DFT results

Task: estimate the B3LYP-D4/C-PCM with no outer waters result for [In(NH2OH)2(H2O)4]³⁺ dissolved in water (octahedral, singlet, ligand bound by 2 O on N, protonated at amine N ×2; ligand, in any protonation state: hydroxylamine).
Answer: highest harmonic vibrational frequency 3802 1/cm

Task: estimate the r²SCAN result for Si3N4 (silicon nitride) [P63/m] (β-Si3N4 prototype, compression ∥ [0001], all other σij = 0) (remark: past the first instability in r2SCAN).
Answer: minimum Si–N distance at maximum stress among atoms that are neighbors in the unstrained crystal 1.61 angstrom and longest Si-N distance at maximum stress among pairs that are neighbours in the undeformed lattice 1.75 angstrom

Task: estimate the B3LYP-D4/C-PCM result for the intermediate that forms as the OH⁻ ion splits the In–P bond of an aqueous In(OH)2(H2O)-PH2 cluster used to model InP (3 further explicit waters, etchant at 1 mol/L, hydrolysis; at this point: with the bond broken and no new group other than water on the metal).
Answer: In–P_LG distance (LG: leaving group) 3.949 angstrom

Q: What does r2SCAN+rVV10 give for an Al_Hf + V_O complex at the (010)-plane 180° domain wall in Pca2₁ orthorhombic HfO2 (Pbca-like wall with tetragonal mode reversed and polar layers in registry, q = +1, defect pair at (0, 0, 0) and (-0.25, -0.25, -0.25) in the nonpolar parent cell, 3-fold coordinated O site, one pair per 53 Å² of wall, wall motion with O passing through the cation plane) (remark: not checked against measurements)?
A: The domain-wall propagation barrier in the absence of the defect, at equal wall area is 0.826 eV.

Q: What does rev-vdW-DF2 give for the fragmentation of adsorbed Mo(CO)5 into Mo(CO)4 and CO adspecies on Si-terminated Mo3Si(110) (remark: the saddle is mainly another motion than the bond's breaking)?
A: The breaking Mo-C bond distance at the TS is 2.94 angstrom, the TS imaginary mode frequency with a frozen slab (absolute value) is 42 1/cm, the net QTAIM charge on the adsorbate in the transition state is -0.85 e and the ΔZPE‡ (forward) is 0.02 eV.

Task: estimate the transition-state theory on r2SCAN+rVV10 result for the reaction Mo(C6H6)2 → Mo(C6H6)* + C6H6 at a full inhibitor layer of aniline (bound by aniline + OH* → C6H6N* + H2O; 4.5 per nm²) on OH-terminated amorphous Al2O3 (7.2 OH nm⁻²) (lateral cell area 1.11 nm², under 10 Pa of gas) (remark: not checked against measurements; a structure isn't fully relaxed; a surface atom is drawn up, over an unknown barrier; from a constrained structure, not a true saddle; one patch of a glass that a learned potential made; the slab has a lower form; with estimated vibrations).
Answer: log10 of the prefactor of the reaction from the adsorbed state in s⁻¹ at 250 °C 13.5 and log10 of the first-order rate constant for reaction of the adsorbed species, in s⁻¹, at 250 °C -79.2

Task: estimate the rev-vdW-DF2 result for the reaction Mo(NH)F2* → MoF2* + NH* on Mo/N-terminated β-Mo2N(001) (remark: this method puts whole depositions too far uphill).
Answer: energy of reaction with all species adsorbed separately 0.12 eV

Task: estimate the RPBE on r2SCAN geometries result for an Ir atom occupying an Ta site in amorphous Ta36Si14N50 (sample mean, one value per site) (remark: not checked against measurements; a learned potential made the glass; some hops end in hardly any well; only 1 site gave a value; sites were chosen for an easy hop of the host's atom).
Answer: migration energy for exchange with a neighbouring Ta vacancy 1.54 eV